Calculated properties

Task: estimate the DFT-PBEsol result for a (010)-oriented film of intermetallic Fe2CoPt3 (~11 Å thick ({110} of the parent tetragonal lattice), outermost Fe replaced by Cu).
Answer: work function 5.1 eV

Q: What does DFT-PBEsol give for the (010) surface of Sr6N2OF3 (C2/m) (11.1 Å film)?
A: The work function is 2.7 eV.

Q: What does DFT-PBEsol give for the (001) surface of Pd2Au (C2/c) (11.6 Å film)?
A: The work function is 5.5 eV.

Q: What does rev-vdW-DF2 give for the (10-10) surface of Ti2C (P-3m1) (10.5 Å film)?
A: The work function is 3.1 eV.

Task: estimate the AM05 result for the (100) surface of GeScTe (P4/nmm, no. 129) (film thickness 17.2 Å).
Answer: work function 4.2 eV

Q: What does HSEsol give for the (100) surface of Pd2Ni (I4/mmm) (4.1 Å film)?
A: The work function is 4.6 eV.

Q: What does DFT-r2SCAN give for the (010) surface of intermetallic Ti3ZnAl (Cmcm, no. 63) (film thickness 10.3 Å)?
A: The work function is 4.4 eV.

Q: What does DFT-PBEsol give for the (001) surface of Ti4O5 (titanium oxide) (I4/m, no. 87) (film thickness 6.2 Å)?
A: The work function is 2.2 eV.